First-principles data

## low-density a-InGaZnO4 (ρ = 5.24 g/cm³), O atom (bonded to 2 Ga and 1 Zn; 3.53 Å from the defect) at interstitial H (charge -1; as a hydroxyl; nearest metals Ga at 2.4 Å, Zn at 2.5 Å, Zn at 2.5 Å, In at 2.6 Å and In at 3.1 Å)
r2SCAN results
remark: not checked against measurements; a learned potential made the glass; metals trap two of the electrons, and in HSE06 such forms are almost never as stable as charge +1; includes a lasting rearrangement of the glass; without the cell's charged background, about 0.2 eV higher per unit of positive charge; with the core hole its sign may differ
initial-state O 1s binding-energy shift (relative to its element's mean in the defect-free film): -0.29 eV
initial-state O 1s binding-energy shift (relative to the same atom without the defect): -0.47 eV